DFT results

* hydroxylated α-Al2O3(0001), with 15.3 bridging OH per nm², surface Al atom (bonded to 5 O; 1.4 Å below the adsorbate-free surface's top heavy atom) beside the adsorbed product of the step O-H* + WF6 → O-WF5* + HF, coverage 0.73 per nm²: r2SCAN ΔSCF on r2SCAN+rVV10 geometries (remark: its lab check passed, but had no case like this; the product may have lower forms) core-level Al 2p3/2 binding-energy shift (relative to the substrate's own line) 0.38 eV, initial-state part of the Al 2p3/2 shift (relative to the substrate's own line) 0.21 eV, final-state (screening) part of the Al 2p3/2 shift (relative to the substrate's own line) 0.17 eV